* antiferrodistortive SrTiO3, Hg atom occupying a Ti lattice site, charge -1, spin 1/2, about C1 symmetry, nucleus: Sr with 11 O at 2.54 to 2.91 Å, 3.41 Å from the atom with the most spin, mean of 2 alike: PBEsol on HSE06 geometries (remark: this charge is never the stable one; some of the distortion may be the host's own; the isotropic part lacks core polarization) isotropic ⁸⁷Sr hyperfine coupling constant 1.00 MHz, dipolar hyperfine coupling constant T of ⁸⁷Sr (A∥ = a_iso + 2T) 0.01 MHz
* ordered Hf0.5Zr0.5O2 [Pc], C atom occupying an O lattice site adjacent to a Sr atom occupying a Hf lattice site, polar orthorhombic phase, Hf and Zr in alternate (001) planes, charge -1, spin 1/2, on the O site with 2 Hf and 1 Zr at a mean 2.11 Å, about C1 symmetry, nucleus: Sr with 7 O at 2.36 to 3.06 Å and 1 C at 2.61 Å, part of the defect, 2.61 Å from the atom with the most spin: r2SCAN on HSE06 geometries (remark: the isotropic part lacks core polarization) isotropic ⁸⁷Sr hyperfine coupling constant 4.90 MHz, dipolar hyperfine coupling constant T of ⁸⁷Sr (A∥ = a_iso + 2T) -0.78 MHz
* 2H-AlN, Sr atom occupying an Al lattice site, charge +2, spin 3/2, about Cs symmetry, nucleus: Sr with 5 N at 2.26 to 2.93 Å, part of the defect, 2.3 Å from the atom with the most spin: DD-PBE0 on HSE06 geometries (remark: the ground state is unsure; rough, as it's sensitive to the k-mesh; the isotropic part lacks core polarization) isotropic ⁸⁷Sr hyperfine coupling constant -36.6 MHz, dipolar hyperfine coupling constant T of ⁸⁷Sr (A∥ = a_iso + 2T) 2.96 MHz
* monoclinic Ga2O3, Sr atom occupying a Ga lattice site, charge +2, spin 3/2, on the Ga site with 6 O at a mean 2.00 Å, about Cs symmetry, nucleus: Sr with 7 O at 2.33 to 2.76 Å, part of the defect, 2.38 Å from the atom with the most spin: HSE (remark: a lower, rearranged state exists; a state with opposed spins is lower; the ground state is unsure; the isotropic part lacks core polarization) isotropic ⁸⁷Sr hyperfine coupling constant -3.24 MHz, dipolar hyperfine coupling constant T of ⁸⁷Sr (A∥ = a_iso + 2T) -1.48 MHz
* baddeleyite (ZrO2), Sr atom occupying a Zr lattice site adjacent to an O vacancy defect, charge +1, spin 1/2, on the O site with 3 Zr at a mean 2.09 Å, about C1 symmetry, nucleus: Sr with 7 O at 2.29 to 3.01 Å, part of the defect, 4.24 Å from the atom with the most spin: r2SCAN on HSE06 geometries (remark: this charge is never the stable one; the isotropic part lacks core polarization) isotropic ⁸⁷Sr hyperfine coupling constant -4.69 MHz, dipolar hyperfine coupling constant T of ⁸⁷Sr (A∥ = a_iso + 2T) -1.96 MHz
* HfO2 [Pca21], F on O's site next to Sr on Hf's site, charge 0, spin 1/2, on the O site with 3 Hf at a mean 2.10 Å, about C1 symmetry, nucleus: Sr with 7 O at 2.31 to 3.04 Å and 1 F at 2.44 Å, part of the defect, 2.33 Å from the atom with the most spin: PBEsol on HSE06 geometries (remark: this charge is never the stable one; the electron may be partly the host's own; the isotropic part lacks core polarization) isotropic ⁸⁷Sr hyperfine coupling constant -12.8 MHz, dipolar hyperfine coupling constant T of ⁸⁷Sr (A∥ = a_iso + 2T) -7.03 MHz